Calculated properties

Al5In2As6Sb [R3m, no. 160]
functional: r2SCAN meta-GGA
ΔEf: -0.48 eV per atom

Ir4LaSr [F-43m, no. 216]
functional: HISS
calculated bandgap: 0.00 eV

Mo2AlInO8 [P-3m1, no. 164]
functional: DFT (PBEsol)
remark: without LO-TO splitting
maximum zone-center phonon frequency (no LO-TO splitting): 992 cm^-1

PbTlTeBr [R3m, no. 160]
functional: DFT (PBEsol)
lowest q = 0 optical phonon frequency ν_opt (minus sign if imaginary): 42.68 cm^-1

8H-carborundum, -0.5% biaxial strain in the (0001) plane
functional: r2SCAN meta-GGA
energy relative to the unstrained structure: 1.051 meV/atom
average in-plane stress (tensile positive): -3.192 GPa

CsZn4P2As [P4/mmm]
functional: HSE06 hybrid DFT
remark: without LO-TO splitting
maximum zone-center phonon frequency (no LO-TO splitting): 310 cm^-1

TlIr2Sc3 [P4/mmm, no. 123]
functional: vdW-DF
density of states within about 0.4 eV of the Fermi energy: 0.525 states/eV per atom

cadmium orthogermanate [C2/m, no. 12], on the lattice of Cd2HfO4
functional: HSE06 hybrid DFT
calculated bandgap: 1.44 eV
experiment: unstrained Cd2GeO4 (amorphous): optical gap 3.4 eV